Bi5SbSe3Te6 in Cm, no. 8, two-dimensional structure, 2-layer slab; HSE06+D3(BJ) (remark: doubtful); E_vac − E_VBM 5.6 eV
Zr4AuIn3 in P4/mmm, no. 123; r2SCAN+SOC; electronic DOS in a window of about ±0.4 eV centered on the Fermi energy 0.620 states/eV per atom
Sc3Zn7Ga2 in C2/m; r²SCAN; shortest nearest-neighbor distance 2.552 angstrom
KNa2P (010) surface in Pmmn, no. 59, t_film = 6.4 Å; HSE; theoretical VBM–CBM gap 0.9 eV
FeIr3 in Pm-3m, no. 221, Co on the Fe site, substitution level 1/8; r²SCAN; length of lattice vector a 3.810 angstrom; avg. dopant–NN distance (12 neighbors) 2.682 angstrom; change in average atomic volume -0.123 %
Sc2PdGa3 in P63/mmc, (10-10) surface, 4.6 Å film; SOGGA (remark: doubtful: it includes the strain energy of another functional's geometry); specific surface energy 1.5 J/m²
Ti2CoPdGe2 in Amm2, no. 38, Cu on the Co site (next to 4 Ge, 2 Pd and 6 Ti), substitution level 1/6; r²SCAN; ΔE_sub 0.1 eV
VCr7 (100) surface in I4/mmm, no. 139, t_film = 10.0 Å; GGA-PBEsol; specific surface energy 3.5 J/m²
TlSe-type In0.5Ga0.5Te (100) surface in I4/mcm, no. 140, t_film = 16.5 Å; HISS; theoretical VBM–CBM gap 0.6 eV
Zr2NiSi2 in C2/m, Ge substituting for Si (4-fold site), 1 in 12; r2SCAN+rVV10; ΔE_sub 0.4 eV
orthorhombic calcium metaplumbate; r2SCAN+rVV10; E_form -2.0 eV per atom
Y2Rh3Cu in R-3m, Au substituting for Cu, 1 in 4; optB88-vdW; electronic DOS in a window of about ±0.4 eV centered on the Fermi energy 0.743 states/eV per atom
CoNi3 (110) surface in P4/mmm, no. 123, t_film = 5.2 Å; r²SCAN; electronic DOS in a window of about ±0.2 eV centered on the Fermi energy 1.152 states/eV per atom; near-E_F spin polarization -73.57 %; maximum spin magnetic moment on a single atom 2.096 Bohr magnetons
ThPo2Br2 (001) surface in C2/m, no. 12, t_film = 6.7 Å; BEEF-vdW; theoretical VBM–CBM gap 0.9 eV
Mg2Cu3Ge in P63/mmc, no. 194, Fe on the Cu site, substitution level 1/18; r²SCAN; ΔE_sub 0.7 eV
Ba2Ag4SnGe3 in P-4m2, no. 115, neutral Ge self-interstitial, 30-site supercell; GGA-PBEsol; electronic DOS in a window of about ±0.4 eV centered on the Fermi energy 0.393 states/eV per atom
ZrTiFe2Ir2Al2 in P-4m2; r²SCAN; length of lattice vector a 4.284 angstrom; c lattice constant 6.084 angstrom
Cu2InGaO4 in P-3m1, no. 164, Si on the Ga site, substitution level 1/4; r²SCAN; ΔE_sub 0.3 eV
VRu4Ge3 in I4/mmm, no. 139; GGA-PBEsol; lowest zone-centre optic mode frequency (negative when imaginary) 112.0 cm⁻¹
Ni4CuSe8 in F-43m, (001) surface, 4.9 Å film; LDA; electronic DOS in a window of about ±0.2 eV centered on the Fermi energy 0.687 states/eV per atom
MnFeGe in Pmmn, no. 59, Co on the Fe site, substitution level 1/8; r²SCAN; ΔE_sub 0.0 eV
ordered Ba0.75Sr0.25 in Cmcm, no. 63, neutral vacant Ba site (next to 4 Ba and 4 Sr), 32-site supercell; r²SCAN; electronic DOS in a window of about ±0.4 eV centered on the Fermi energy 1.502 states/eV per atom
YNi3AuB in P-31m, no. 162; optB88-vdW; electronic DOS in a window of about ±0.4 eV centered on the Fermi energy 0.462 states/eV per atom
Hg2Zn3Se3STe in Pm, no. 6; PET-OMAD-S (machine-learned potential); E_form -0.4 eV per atom